At the r²SCAN level, La3CuAu2 (Cmmm) shows a nearest-neighbour La–Cu distance of 3.19 Å and a nearest-neighbour La–Au distance of 3.22 Å.

According to r²SCAN, L12 YPd3 (Pm-3m) has a nearest-neighbour Y–Pd distance of 2.90 Å.

At the r²SCAN level, La₆Al₂N (No. 225) shows a nearest-neighbour La–N distance of 2.47 Å and a nearest-neighbour La–Al distance of 3.58 Å.

According to r²SCAN, La₂CuPuS₅ (No. 36) has a nearest-neighbour Cu–S distance of 2.27 Å, a nearest-neighbour Pu–S distance of 2.73 Å and a nearest-neighbour La–S distance of 2.93 Å.

According to r2SCAN+U, KNpF4 (Cmmm) has a nearest-neighbour Np–F distance of 2.42 Å and a nearest-neighbour K–F distance of 2.68 Å.

At the r²SCAN level, MgPtAgZn (No. 216) shows a nearest-neighbour Ag–Zn distance of 2.72 Å and a nearest-neighbour Mg–Pt distance of 2.72 Å.

At the r²SCAN level, SrPdGa₃ (No. 63) shows a nearest-neighbour Pd–Ga distance of 2.52 Å and a nearest-neighbour Sr–Ga distance of 3.19 Å.

At the r2SCAN+rVV10 level, CrZrTe₄ (No. 10) shows a nearest-neighbour Cr–Te distance of 2.74 Å and a nearest-neighbour Zr–Te distance of 2.86 Å.

At the r2SCAN+rVV10 level, HoI2Br (C2/m) shows a nearest-neighbour Ho–Br distance of 2.78 Å and a nearest-neighbour Ho–I distance of 3.00 Å.

According to r2SCAN+rVV10, FrAlTe2 (C2/c) has a nearest-neighbour Al–Te distance of 2.63 Å and a nearest-neighbour Fr–Te distance of 4.00 Å.

According to r2SCAN+rVV10, TlHg₂TcCl₈ (No. 2) has a nearest-neighbour Tc–Cl distance of 2.37 Å, a nearest-neighbour Hg–Cl distance of 2.43 Å and a nearest-neighbour Tl–Cl distance of 3.11 Å.

At the r²SCAN level, SrYRh₄ (No. 216) shows a distance between nearest rhodium atoms of 2.68 Å, a nearest-neighbour Y–Rh distance of 3.14 Å and a nearest-neighbour Sr–Rh distance of 3.15 Å.